DFT results

Within r2SCAN+rVV10, C8H6CaO5 (P21/c) is found to have a calcium electric field gradient (V_zz) of 1.64 ×10²¹ V/m², a (V_xx − V_yy)/V_zz at the Ca site of 0.19, a Ca quadrupolar coupling constant C_Q (absolute value) of 1.61 MHz and a highest ν_NQR(Ca) of 0.345 MHz. Within DFT-r2SCAN, tetragonal AuSrGe3 (I4mm, tetragonal) is found to have a strontium electric field gradient (V_zz) of 1.30 ×10²¹ V/m², a (V_xx − V_yy)/V_zz at the Sr site of 0.00, a Sr quadrupolar coupling constant C_Q (absolute value) of 9.62 MHz and a highest ν_NQR(Sr) of 1.60 MHz. trigonal In2SeS2 (P-3m1, trigonal) was studied in r2SCAN+rVV10, where its indium electric field gradient (V_zz) equals 8.06 ×10²¹ V/m², its (V_xx − V_yy)/V_zz at the In site equals 0.00, its In quadrupolar coupling constant C_Q (absolute value) equals 150 MHz, its highest ν_NQR(In) equals 25.1 MHz, its selenium electric field gradient (V_zz) equals 0.008 ×10²¹ V/m² and its (V_xx − V_yy)/V_zz at the Se site equals 0.00. K2CaNpTe4 (P2/m) was studied in r2SCAN+rVV10, where its calcium electric field gradient (V_zz) equals 0.43 ×10²¹ V/m², its (V_xx − V_yy)/V_zz at the Ca site equals 0.15, its Ca quadrupolar coupling constant C_Q (absolute value) equals 0.424 MHz and its highest ν_NQR(Ca) equals 0.091 MHz. monoclinic SnMoP2O8 (C2/m, monoclinic) was studied in r2SCAN+U, where its tin electric field gradient (V_zz) equals -8.49 ×10²¹ V/m², its (V_xx − V_yy)/V_zz at the Sn site equals 0.63, its molybdenum electric field gradient (V_zz) equals 14.8 ×10²¹ V/m², its (V_xx − V_yy)/V_zz at the Mo site equals 0.69, its Mo quadrupolar coupling constant C_Q (absolute value) equals 7.87 MHz and its highest ν_NQR(Mo) equals 2.19 MHz. triclinic Al3Au6Sr (P1, triclinic) was studied in DFT-r2SCAN, where its strontium electric field gradient (V_zz) equals 2.18 ×10²¹ V/m², its (V_xx − V_yy)/V_zz at the Sr site equals 0.87, its Sr quadrupolar coupling constant C_Q (absolute value) equals 16.1 MHz and its highest ν_NQR(Sr) equals 2.51 MHz. Within DFT-r2SCAN, rhombohedral PdIr2Rh4 (R-3m, rhombohedral) is found to have a palladium electric field gradient (V_zz) of 2.81 ×10²¹ V/m², a (V_xx − V_yy)/V_zz at the Pd site of 0.00, a Pd quadrupolar coupling constant C_Q (absolute value) of 44.9 MHz and a highest ν_NQR(Pd) of 13.5 MHz. Within DFT-r2SCAN, triclinic Mg3Mo2O11Se (P-1, triclinic) is found to have a selenium electric field gradient (V_zz) of -36.3 ×10²¹ V/m² and a (V_xx − V_yy)/V_zz at the Se site of 0.24. Within DFT-r2SCAN, hexagonal NiZr6Te2 (P-62m, hexagonal) is found to have a nickel electric field gradient (V_zz) of 2.20 ×10²¹ V/m², a (V_xx − V_yy)/V_zz at the Ni site of 0.00, a Ni quadrupolar coupling constant C_Q (absolute value) of 8.63 MHz, a highest ν_NQR(Ni) of 4.31 MHz, a tellurium electric field gradient (V_zz) of -5.56 ×10²¹ V/m² and a (V_xx − V_yy)/V_zz at the Te site of 0.00. Within r2SCAN+U, monoclinic Co4YbBaO7 (Cc, monoclinic) is found to have a barium electric field gradient (V_zz) of -4.20 ×10²¹ V/m², a (V_xx − V_yy)/V_zz at the Ba site of 0.86, a Ba quadrupolar coupling constant C_Q (absolute value) of 24.0 MHz and a highest ν_NQR(Ba) of 13.4 MHz. Within DFT-r2SCAN, orthorhombic Ga2AuCu4 (Immm, orthorhombic) is found to have a gallium electric field gradient (V_zz) of -3.94 ×10²¹ V/m², a (V_xx − V_yy)/V_zz at the Ga site of 0.16, a Ga quadrupolar coupling constant C_Q (absolute value) of 16.3 MHz and a highest ν_NQR(Ga) of 8.18 MHz. triclinic ZnFrBP2O8 (P-1, triclinic) was studied in DFT-r2SCAN, where its boron electric field gradient (V_zz) equals 0.136 ×10²¹ V/m², its (V_xx − V_yy)/V_zz at the B site equals 0.60, its B quadrupolar coupling constant C_Q (absolute value) equals 0.134 MHz and its highest ν_NQR(B) equals 0.071 MHz. Within DFT-r2SCAN, monoclinic CuNi8Fe2 (C2/m, monoclinic) is found to have an iron electric field gradient (V_zz) of -1.01 ×10²¹ V/m², a (V_xx − V_yy)/V_zz at the Fe site of 0.10, a copper electric field gradient (V_zz) of -1.33 ×10²¹ V/m², a (V_xx − V_yy)/V_zz at the Cu site of 0.65, a Cu quadrupolar coupling constant C_Q (absolute value) of 7.09 MHz and a highest ν_NQR(Cu) of 3.78 MHz. monoclinic AgYBaS3 (C2/m, monoclinic) was studied in r2SCAN+rVV10, where its silver electric field gradient (V_zz) equals -5.62 ×10²¹ V/m², its (V_xx − V_yy)/V_zz at the Ag site equals 0.30, its barium electric field gradient (V_zz) equals 4.11 ×10²¹ V/m², its (V_xx − V_yy)/V_zz at the Ba site equals 0.98, its Ba quadrupolar coupling constant C_Q (absolute value) equals 23.5 MHz and its highest ν_NQR(Ba) equals 13.5 MHz. Within DFT-r2SCAN, monoclinic Ga3InAu (P2_1/m, monoclinic) is found to have an indium electric field gradient (V_zz) of 10.9 ×10²¹ V/m², a (V_xx − V_yy)/V_zz at the In site of 0.68, an In quadrupolar coupling constant C_Q (absolute value) of 203 MHz and a highest ν_NQR(In) of 32.5 MHz. Sr2In3Ga4Al (P-4m2) was studied in DFT-r2SCAN, where its strontium electric field gradient (V_zz) equals 1.59 ×10²¹ V/m², its (V_xx − V_yy)/V_zz at the Sr site equals 0.21, its Sr quadrupolar coupling constant C_Q (absolute value) equals 11.7 MHz, its highest ν_NQR(Sr) equals 1.95 MHz, its aluminum electric field gradient (V_zz) equals -1.79 ×10²¹ V/m² and its (V_xx − V_yy)/V_zz at the Al site equals 0.00.